Computed values

Q: What does r²SCAN give for InAl5P6 (C222) (remark: doubtful)?
A: The electron band mass is 0.34 m_0.

Q: What does DFT-LDA give for InAl3As4 (Pm) (remark: doubtful)?
A: The electron band mass is 0.29 m_0.

Q: What does HSE12 give for AgCo2BO4 (I-42m) (remark: not the ground state)?
A: The electron band mass is 0.37 m_0.

Task: estimate the WC result for Ti4Ni4In2BiSb (I-4) (remark: doubtful).
Answer: electron band mass 0.76 m_0

Task: estimate the OFR2 result for Be3CdTe4 (Cm).
Answer: electron band mass 0.46 m_0

Task: estimate the HSE result for Pb2ClF5 (I4mm).
Answer: electron band mass 0.52 m_0

Q: What does optB88-vdW give for Al2SeSH2 (P1) (remark: doubtful)?
A: The electron band mass is 0.74 m_0.

Task: estimate the revTPSS result for Sc2In2YN5 (R-3m).
Answer: electron band mass 0.35 m_0

Task: estimate the vdW-DF-cx result for LiBa2AgSb2 (P-6m2).
Answer: electron band mass 0.27 m_0

Q: What does r²SCAN give for Mg3Cd4S5Se2 (R3m)?
A: The electron band mass is 0.21 m_0.

Task: estimate the r²SCAN result for Li6NI3 (P-3m1).
Answer: electron band mass 0.39 m_0

Q: What does r²SCAN give for In2BP3 (I-4m2) (remark: doubtful)?
A: The electron band mass is 0.31 m_0.

Q: What does r²SCAN give for BaSrAu2Si4P6 (Pm)?
A: The electron band mass is 0.61 m_0.

Q: What does GGA-PBEsol give for Rb2In2As2O (C2/m)?
A: The electron band mass is 0.13 m_0.

Task: estimate the HISS+SOC result for Mg2HgZnSe4 (I-42m).
Answer: electron band mass 0.17 m_0

Q: What does DFT-LDA give for CsNO2 (Cm) (remark: doubtful)?
A: The electron band mass is 5.36 m_0.

Task: estimate the HSE result for Ca3MoO6 (R3).
Answer: electron band mass 2.45 m_0

Q: What does GGA-PBEsol give for AgZn2GaS4 (I-42m)?
A: The electron band mass is 0.15 m_0.

Task: estimate the GGA-PBEsol result for Be3CdZn2Se6 (P3m1).
Answer: electron band mass 0.17 m_0

Task: estimate the GGA-PBEsol result for Ba2AlIn3O8 (P3).
Answer: electron band mass 0.32 m_0

Q: What does r²SCAN give for NaCaP (P-62m)?
A: The electron band mass is 0.32 m_0.

Q: What does r²SCAN+D3(BJ) give for Cs2SnCl5I (I4mm)?
A: The electron band mass is 0.48 m_0.

Q: What does GGA-PBEsol give for Mg2SeTe (P4/mmm)?
A: The electron band mass is 0.24 m_0.

Task: estimate the r²SCAN result for Pb2LaNbO6 (I4/m).
Answer: electron band mass 0.35 m_0